1. FePd2Al3 [P-3m1]: HSE06 hybrid DFT (remark: not the ground state; doubtful) volume 14.0 Å³ per atom
2. CaCdAgIn [F-43m, no. 216]: PET-OMAD-S (machine-learned potential) volume 21.7 Å³ per atom
3. MgZn₂O₃ [I-4m2, no. 119], -2.25% biaxial strain in the (110) plane: rigid-ion Morse (force field) volume 11.7 Å³ per atom
4. ordered Ba₀.₅Sr₁.₅Zn [P4mm, no. 99]: r2SCAN meta-GGA volume 38.9 Å³ per atom